Simulation summary

- Nb2W6Mo3(110) surface in C2/m, film thickness 4.4 Å: r2SCAN surface energy 3.2 J/m²
- MgPt5Ga in P4/mmm, neutral Pt vacancy (12-fold site), 28-atom cell, from the pure elements: SevenNet-0 (machine-learned potential) defect formation energy 1.3 eV
- K2Hg2AsSb in P3m1, As_Sb[0] center, 24-atom supercell, referenced to the pure elements: r2SCAN (remark: doubtful) defect formation energy -0.1 eV
- PdNiCu in I4mm: EAM (force field) elastic constant C44 71.53 GPa, Poisson's ratio (Hill average) 0.352, longitudinal speed of sound in a polycrystal 4.366 km/s, transverse speed of sound in a polycrystal 2.085 km/s, elastic Debye temperature 299.1 K